DFT results

VCd$_2$Ge [P4/mmm]
functional: DFT-LDA
magnetic moment: 0.4 μB/atom

Al$_3$PSb$_2$ [P3m1], lattice parameters set to Al$_3$AsSb$_2$ values
functional: DFT (PBEsol)
bulk modulus: 52 GPa

Nb5Si3 [I4/mcm], +1% biaxial strain in the (001) plane
functional: SCAN
density of states within about 0.4 eV of the Fermi level: 0.388 states/eV per atom

NaBr2F [P4/mmm]
functional: DFT (PBEsol)
electron effective mass: 0.33 m_e

half-Heusler HfPdSn
functional: DFT (r2SCAN)
calculated band gap: 0.5 eV

Be12Ti [I4/mmm], +1.5% biaxial strain in the (100) plane
functional: MACE-MPA-0 (machine-learned potential)
energy relative to the unstrained cell: 4.095 meV/atom
mean in-plane stress, positive in tension: 4.994 GPa

Tl$_2$BiSbS$_4$ [C2/m]
functional: DFT (PBE)
remark: doubtful: it includes the strain energy of another functional's geometry
formation energy: -0.4 eV/atom

Hf$_2$Rh [I4/mcm]
functional: optB88-vdW
density of states within about 0.2 eV of the Fermi level: 1.250 states/eV per atom